Computed values

Crystal; Symmetry; System; Theory; Result
TiNbSiGe; Cm; (010) surface, 3.6 Å film; PBE; DOS within ~0.2 eV of E_F 0.914 states/eV per atom
intermetallic WIr2; Fd-3m; -; PET-OMat-S (machine-learned potential); E_f 0.29 eV per atom
Zn3CdS2Se2; P3m1; -; PBE; calculated smallest valence-to-conduction band gap at the same k-point 0.719 eV
AlTa6SiC4; P-6m2; neutral Ta-site vacancy (V_Ta) (site 3 of 3), 48-atom cell; PBEsol; "average nearest-neighbor outward relaxation at the defect site 0.029 Å; maximum change in position of a host atom 0.087 Å"